- double perovskite Ba2ScNbO6 (Fm-3m): PBE shear modulus (Hill average) 91.89 GPa, Young's modulus (Hill average) 226.9 GPa, Poisson's ratio (Hill average) 0.235, longitudinal speed of sound in a polycrystal 6.706 km/s, transverse speed of sound in a polycrystal 3.947 km/s
- ordered Sc0.5Ga0.5N (P4/mmm): r2SCAN volume 10.6 Å³ per atom
- C3Hf2NZr2 (R-3m), -2.4% biaxial strain in the (0001) plane: PBE density of states within about 0.2 eV of the Fermi level 0.159 states/eV per atom, energy relative to the unstrained cell 25.32 meV/atom, mean in-plane stress, positive in tension -13.73 GPa
- Ge2CO2 (I-4m2), +1% biaxial strain in the (001) plane: PBE+D3(BJ) static dielectric constant 9.4
- HfO8Ta2Ti (C222): LDA net magnetic moment 0.10 μB per atom
- hcp copper: MACE-MPA-0 (machine-learned potential) elastic Debye temperature 335.0 K [experiment: Cu (phase not stated): Debye temperature 315 K (14 to 773 K, calorimetric, fit over the temperature range)]
- Zr2GeO6 (I4/mmm): LDA density of states within about 0.2 eV of the Fermi level 0.063 states/eV per atom
- O6PbRu2Sr (I-42m), +1% biaxial strain in the (001) plane, other dimensions held: MACE-MPA-0 (machine-learned potential) energy relative to the unstrained cell 2.506 meV/atom, mean in-plane stress, positive in tension 3.088 GPa